Computed values

Task: estimate the r²SCAN result for ordered Na0.25Li1.75O (space group R-3m, #166).
Answer: net spin moment 0.00 μB per atom

Q: What does r²SCAN give for Cu4Ac3Si4 (space group P-4m2, #115)?
A: The net spin moment is 0.00 μB per atom.

Q: What does r2SCAN+rVV10 give for MgPb2Se3 (space group P-3m1, #164)?
A: The atomic volume is 26.1 Å³/atom.

Q: What does r²SCAN give for Ti3Se2S2 (space group C2/m, #12)?
A: The crystal density is 4.59 g/cm^3, the formation energy ΔE_cp relative to the most competing phases is 36 meV per atom, the cohesive energy is 5.07 eV atom⁻¹ and the N(E_F) is 0.46 per eV per atom.